Calculated properties

BCl3 adsorbed on amorphous HfO2 with 6.7 F per nm², coverage 0.84 per nm², intact by r²SCAN+rVV10 (remark: one small patch, and a learned potential made the glass; the surface is metastable, as it has a lower form) → shortest bond from adsorbate Cl to surface Hf 2.62 Å, shortest bond from adsorbate B to surface O 1.45 Å, maximum change in B–Cl bond length upon adsorption 0.233 Å